| Crystal | Symmetry | Theory | Result |
|---|---|---|---|
| HgO6TeZn2 | #15 | r2SCAN meta-GGA | avg. Bader charge (Hg) 1.10 e; avg. Bader charge (Zn) 1.36 e; avg. Bader charge (Te) 3.41 e; avg. Bader charge (O) -1.21 e |
| Ba2Ga4InPd3 | #115 | r2SCAN meta-GGA | avg. Bader charge (Ba) 1.25 e; avg. Bader charge (Pd) -0.87 e; avg. Bader charge (In) -0.04 e; avg. Bader charge (Ga) 0.04 e |
| HLi | #225 | r2SCAN meta-GGA | avg. Bader charge (Li) 0.87 e; avg. Bader charge (H) -0.87 e |
| AlH6Pr | #166 | r2SCAN meta-GGA | avg. Bader charge (Pr) 1.96 e; avg. Bader charge (Al) 2.36 e; avg. Bader charge (H) -0.72 e |
| CaScZn4 | #47 | r2SCAN meta-GGA | avg. Bader charge (Ca) 1.32 e; avg. Bader charge (Sc) 1.53 e; avg. Bader charge (Zn) -0.71 e |
| B2Ir2Ni3 | #12 | r2SCAN meta-GGA | avg. Bader charge (Ni) 0.19 e; avg. Bader charge (Ir) -0.28 e; avg. Bader charge (B) 0.00 e |
| AsCa2Pt3 | #166 | r2SCAN meta-GGA | avg. Bader charge (Ca) 1.39 e; avg. Bader charge (Pt) -0.87 e; avg. Bader charge (As) -0.18 e |
| Rb2LaPmSe4 | P2/m | r2SCAN+rVV10 | avg. Bader charge (Rb) 0.79 e; avg. Bader charge (La) 1.86 e; avg. Bader charge (Pm) 1.89 e; avg. Bader charge (Se) -1.33 e |
| KHICl | Pm | r2SCAN+rVV10 | avg. Bader charge (K) 0.85 e; avg. Bader charge (H) 0.35 e; avg. Bader charge (I) -0.72 e; avg. Bader charge (Cl) -0.48 e |
| TlCoUSe3 | Cmcm | r2SCAN+rVV10 | avg. Bader charge (Tl) 0.61 e; avg. Bader charge (Co) 0.48 e; avg. Bader charge (U) 1.89 e; avg. Bader charge (Se) -0.99 e |
| perovskite CdO3Ti | #62 | r2SCAN meta-GGA | avg. Bader charge (Cd) 1.36 e; avg. Bader charge (Ti) 2.36 e; avg. Bader charge (O) -1.24 e |
| CoNiSc | #74 | r2SCAN meta-GGA | avg. Bader charge (Sc) 1.49 e; avg. Bader charge (Co) -0.67 e; avg. Bader charge (Ni) -0.81 e |
| Hf5Ir3 | #193 | r2SCAN meta-GGA | avg. Bader charge (Hf) 1.45 e; avg. Bader charge (Ir) -2.42 e |
| Ba7LaRh3 | #160 | r2SCAN+rVV10 | avg. Bader charge (Ba) 0.70 e; avg. Bader charge (La) 0.83 e; avg. Bader charge (Rh) -1.80 e |
| BiMgY2 | #123 | r2SCAN+rVV10 | avg. Bader charge (Y) 1.14 e; avg. Bader charge (Mg) -0.38 e; avg. Bader charge (Bi) -1.90 e |
| C24H14 | #14 | r2SCAN+rVV10 | avg. Bader charge (C) -0.03 e; avg. Bader charge (H) 0.05 e |
| Ag2CuGaZn | #44 | r2SCAN meta-GGA | avg. Bader charge (Cu) -0.06 e; avg. Bader charge (Ag) -0.15 e; avg. Bader charge (Zn) 0.21 e; avg. Bader charge (Ga) 0.15 e |
| IrMo2Pt | #25 | r2SCAN meta-GGA | avg. Bader charge (Mo) 0.86 e; avg. Bader charge (Ir) -0.84 e; avg. Bader charge (Pt) -0.88 e |
| C18H14F4N2O2 | #2 | r2SCAN+rVV10 | avg. Bader charge (C) 0.32 e; avg. Bader charge (H) 0.15 e; avg. Bader charge (O) -1.22 e; avg. Bader charge (N) -1.33 e; avg. Bader charge (F) -0.68 e |
| Al4AuGa3La2 | #115 | r2SCAN meta-GGA | avg. Bader charge (La) 1.43 e; avg. Bader charge (Au) -2.23 e; avg. Bader charge (Ga) -1.73 e; avg. Bader charge (Al) 1.14 e |
| Hf | #194 | r2SCAN meta-GGA | avg. Bader charge (Hf) 0.01 e |
| AsBa4Cl2P | #10 | r2SCAN+rVV10 | avg. Bader charge (Ba) 1.38 e; avg. Bader charge (As) -1.85 e; avg. Bader charge (P) -1.89 e; avg. Bader charge (Cl) -0.88 e |
| C7H11KO9S | #2 | r2SCAN+rVV10 | avg. Bader charge (K) 0.89 e; avg. Bader charge (H) 0.48 e; avg. Bader charge (C) 0.30 e; avg. Bader charge (O) -1.30 e; avg. Bader charge (S) 3.37 e |
| Y4SnCSb | Cmcm | r2SCAN meta-GGA | avg. Bader charge (Y) 1.63 e; avg. Bader charge (Sn) -2.20 e; avg. Bader charge (C) -2.31 e; avg. Bader charge (Sb) -2.00 e |
| Bi3CaMg3 | #148 | r2SCAN+rVV10 | avg. Bader charge (Ca) 1.40 e; avg. Bader charge (Mg) 1.50 e; avg. Bader charge (Bi) -1.96 e |
| Cr3O14P4 | #14 | r2SCAN+U | avg. Bader charge (Cr) 1.86 e; avg. Bader charge (P) 3.88 e; avg. Bader charge (O) -1.51 e |
| Ba2Pt3Sn5 | Ibam | r2SCAN meta-GGA | avg. Bader charge (Ba) 1.27 e; avg. Bader charge (Pt) -1.25 e; avg. Bader charge (Sn) 0.24 e |
| As4Hf2Ni3PdZr | #6 | r2SCAN meta-GGA | avg. Bader charge (Hf) 1.69 e; avg. Bader charge (Zr) 1.61 e; avg. Bader charge (Ni) -0.23 e; avg. Bader charge (Pd) -0.44 e; avg. Bader charge (As) -0.97 e |
| AgLaS3Sr | #62 | r2SCAN meta-GGA | avg. Bader charge (Ag) 0.24 e; avg. Bader charge (Sr) 1.55 e; avg. Bader charge (La) 1.93 e; avg. Bader charge (S) -1.24 e |
| ThMgGe2 | I4/mmm | r2SCAN meta-GGA | avg. Bader charge (Th) 1.71 e; avg. Bader charge (Mg) 1.50 e; avg. Bader charge (Ge) -1.60 e |
| BiIn3Sn3 | #2 | r2SCAN meta-GGA | avg. Bader charge (In) 0.09 e; avg. Bader charge (Sn) -0.04 e; avg. Bader charge (Bi) -0.15 e |
| ordered Hf0.25Ti0.75Ru | #47 | r2SCAN meta-GGA | avg. Bader charge (Hf) 1.54 e; avg. Bader charge (Ti) 1.45 e; avg. Bader charge (Ru) -1.48 e |